## AlCp adsorbed on Al-terminated Al3Ti(110)
RPBE//rev-vdW-DF2 results
remark: the same calculation in rev-vdW-DF2 missed its lab check on binding energies
harmonic free energy of adsorption at 10 Pa (200 °C): -0.08 eV
harmonic free energy of adsorption at 10 Pa (300 °C): 0.16 eV
harmonic free energy of adsorption at 10 Pa (400 °C): 0.40 eV

## fivefold-coordinated site on the α-AlF3 (01-12) surface, ligand transfer F* + BCl3 → Cl* + BFCl2, which hands Cl to a top Al atom (originally bonded to 5 F), in-plane supercell area: 1.92 nm2
RPBE//r²SCAN+rVV10 results
remark: r2SCAN+rVV10 missed its lab check on barriers; a lower path may exist; the saddle may be that of another motion
activation barrier (from the adsorbed state): 0.42 eV
transition-state energy (relative to the separated reactants): 0.58 eV
reverse barrier (from the adsorbed products): -0.04 eV

## HF2⁻-mediated Si–O bond scission in the SiO2 model cluster Si(OH)3-OSi(OH)3 in water, microsolvated by 4 extra waters, 1 mol/L etchant, associative route
ωB97M-V/C-PCM//B3LYP-D4 results
remark: this method missed its lab check
Gibbs energy barrier at 25 °C (largest rise from the reactants or any minimum reached first): 43.8 kJ/mol
log10 of the Eyring rate per bond in s⁻¹ (25 °C, 1 mol/L of etchant): 5.1

## C at the coincidence interface of Ir(111) with N-terminated WC-type TaN(0001), one solute atom per 1.02 nm², matched at 16:13 surface cells, rotated by 13.9°, TaN strained by 2.7% and 2.7%
r²SCAN results
remark: this method missed its lab check; an idealized interface, with no sites tried inside the TaN; the fracture surfaces are metastable
Rice-Wang change in the work of separation per solute atom (negative if embrittling) (solute on the TaN fracture surface): 0.54 eV
change in the work of separation per area (solute on the TaN fracture surface): 0.08 J/m²

## forward reaction of the aqueous equilibrium Si(CH3)3(OSi(OH)3) + H2O ⇌ Si(OH)(CH3)3 + Si(OH)4, 1 M undissociated species in pure water, implicit solvent only
PBE0-D3(BJ)/SMD//B3LYP-D4 results
remark: checked against only a few measurements
Gibbs energy of reaction at 25 °C: 6.3 kJ/mol

## reaction HI* + Br* → HBr* + I* on Mo(110) precovered with 6.2 I per nm², periodic surface cell of 1.12 square nanometres
harmonic transition-state theory on RPBE//rev-vdW-DF2 results
remark: only an estimate, as no saddle converged
log10 of the forward rate constant in s⁻¹ (200 °C, per site at unit coverages): -4.7
log10 of the forward rate constant in s⁻¹ (300 °C, per site at unit coverages): -1.7
log10 of the forward rate constant in s⁻¹ (400 °C, per site at unit coverages): 0.4
log10 of the backward rate constant in s⁻¹ (300 °C, per site at unit coverages): -2.2

## low-density amorphous InGaZnO4 (4.75 g/cm³), O atom (bonded to 1 In and 2 Ga; 2.82 Å from the defect) at an O vacancy holding one H (charge -1; as H on metal; the missing O was bonded to 1 In, 2 Ga and 1 Zn; nearest metals Ga at 1.9 Å, Ga at 2.2 Å, In at 2.3 Å, Ga at 2.9 Å and Zn at 3.0 Å)
LAK on r²SCAN geometries results
remark: such values missed their lab check; a learned potential made the glass; metals trap two of the electrons, and in HSE06 such forms are almost never as stable as charge +1
quadrupole coupling C_Q of ¹⁷O: 5.16 MHz

## interstitial carbon impurity at a Σ5 [001](310) symmetric tilt boundary in RuAl (CsCl structure), with 1.18 solute atoms per square nanometre
r²SCAN + Landauer transport results
remark: this method missed its lab check on pure metals' clean boundaries; may not be converged
specific resistance added to the clean boundary's: -0.27 fΩ m²
specific resistance: 2.12 fΩ m²
mean electron reflection probability: 73.5 %
Landauer conductance per area: 0.3462 ×10¹⁵ S/m²

## amorphous In-Ga-O with In:Ga = 1:2, In atom (with a share of the trapped electrons; neighbours O at 2.01, 2.10 and 2.22 Å; nearest metal Ga at 2.49 Å; 2.19 Å from the defect) at an O vacancy (charge 0; the missing O was bonded to 1 In and 2 Ga; nearest metals Ga at 1.6 Å, Ga at 1.8 Å, In at 2.2 Å, Ga at 3.2 Å and Ga at 3.5 Å)
r²SCAN ΔSCF results
remark: not checked against measurements; a learned potential made the glass
core-level In 3d binding-energy shift (relative to its element's mean in the defect-free film): -0.25 eV

## bare (100) face of TiN, reaction [C6H13S]* + MoO2Cl2 → Cl* + [C6H13S]MoO2Cl at a full inhibitor layer of hexanethiol (bound by HexSH → C6H13S* + ½ H2; 5.6 per nm²), less one molecule per cell,, 1.78 nm² periodic slab model
rev-vdW-DF2//r²SCAN+rVV10 results
remark: not checked against measurements; a lower path may exist; from a constrained structure, not a true saddle; its electronic state is in doubt; the top may be a constrained point on the way into the layer
transition-state energy (relative to the separated reactants): -0.06 eV

## gas-phase reaction CH3CH2SH + Si(O)(OSiH3)2 → Si(OH)(OSiH3)2(SCH2CH3), second reactant: a molecular model of a silanone, which is an Si=O; surface modeled: silica
collision theory for hard spheres 5 Å across results
remark: not checked against measurements; no saddle was found, and the real rate may be far lower
log10 of an upper bound on the rate constant in cm³ molecule⁻¹ s⁻¹ (100 °C, high-pressure limit): -9.5
log10 of an upper bound on the rate constant in cm³ molecule⁻¹ s⁻¹ (200 °C, high-pressure limit): -9.4
log10 of an upper bound on the rate constant in cm³ molecule⁻¹ s⁻¹ (300 °C, high-pressure limit): -9.4
log10 of an upper bound on the rate constant in cm³ molecule⁻¹ s⁻¹ (400 °C, high-pressure limit): -9.3

## Langmuir–Hinshelwood step cyclo[C(CHCH)CHCHCHCHCH](a) + O(a) → cyclo[C(CHC)CHCHCHCHCH](a) + OH(a) over Ru(0001)
harmonic transition-state theory on r²SCAN+rVV10//rev-vdW-DF2 results
remark: the same calculation in rev-vdW-DF2 missed its lab check on barriers
log10 of the forward rate constant in s⁻¹ (200 °C, per site at unit coverages): -2.3
log10 of the forward rate constant in s⁻¹ (300 °C, per site at unit coverages): 0.4
log10 of the forward rate constant in s⁻¹ (400 °C, per site at unit coverages): 2.3
log10 of the backward rate constant in s⁻¹ (300 °C, per site at unit coverages): 4.4

## baddeleyite-type hafnia, Sn replacing Hf (Sn(Hf)), N_defect = 1E+20 cm-3, zero defect charge
r²SCAN + T-matrix and Boltzmann transport results
remark: this method missed its lab check; the host's anharmonic force constants fit less well than usual
mean phonon-defect scattering rate from the force-constant change alone (1.5 THz): 1.4 ns⁻¹
mean phonon-defect scattering rate from the force-constant change alone (2 THz): 6.2 ns⁻¹
mean phonon-defect scattering rate from the force-constant change alone (3 THz): 17 ns⁻¹
mean phonon-defect scattering rate from the force-constant change alone (4 THz): 12 ns⁻¹
mean phonon-defect scattering rate from the force-constant change alone (6 THz): 10 ns⁻¹
mean phonon-defect scattering rate from the force-constant change alone (8 THz): 22 ns⁻¹

## amorphous Al2O3 with 7.2 OH per nm², reaction O-H* + Mo(NtBu)2(NMe2)2 → O-Mo(NtBu)2(NMe2)* + HNMe2 (Mo(NtBu)2(NMe2)2 = bis(tert-butylimido)bis(dimethylamido)molybdenum) at a full inhibitor layer of acetylacetone (enol) (bound by Hacac + OH* → C5H7O2* + H2O; 3.6 per nm²), less one molecule per cell,, 1.11 nm² cell
r²SCAN+rVV10 results
remark: not checked against measurements; a lower path may exist; one patch of a glass that a learned potential made; the slab has a lower form
transition-state energy (relative to the separated reactants): 0.85 eV
shift of the transition-state energy by the inhibitor (inhibited less uninhibited surface, each at its best site): 2.03 eV

## undercoordinated Si atom with three Si neighbours near the interface of a ZrO2/SiO2 stack on Si(001), 0.7 Å into the Si from interface 4, the lower (001) face of Si against SiO2, Fermi level at the VBM of Si, against H2 molecules
HISS results
remark: one site in one model; not checked against measurements
formation energy from the H-passivated site (charge +1): 1.09 eV
formation energy from the H-passivated site (charge 0): 1.11 eV
formation energy from the H-passivated site (charge -1): 2.23 eV

## (001) facet of SnF4, reaction Sn* + 4 F* + 2 pyridine(g) → Sn vacancy + SnF4(py)2(g) (py = pyridine) at a top Sn atom (originally bonded to 6 F), in-plane supercell area: 1.65 nm2
rev-vdW-DF2//r²SCAN+rVV10 results
remark: not checked against measurements
overall reaction energy per atom removed: 0.85 eV